Calculated properties

a-InGaZnO (In:Ga:Zn = 1:1:2), In atom (bonded to 5 O; 2.83 Å from the defect) at interstitial H (charge +1; as a hydroxyl; nearest metals Ga at 2.5 Å, Zn at 2.6 Å, Ga at 2.7 Å, In at 2.7 Å and In at 2.8 Å) | r2SCAN meta-GGA (remark: such values missed their lab check, which had only other elements; a learned potential made the glass; includes a lasting rearrangement of the glass) | ¹¹⁵In nuclear quadrupole coupling constant (C_Q) 222 MHz | η_Q 0.73
a-InZnO (In:Zn = 5:1), In atom (bonded to 5 O at 2.08 to 2.16 Å), undefected host, quenched structure no. 3 | LAK on r2SCAN geometries (remark: such values missed their lab check, which had only other elements; a learned potential made the glass) | ¹¹⁵In nuclear quadrupole coupling constant (C_Q) -238 MHz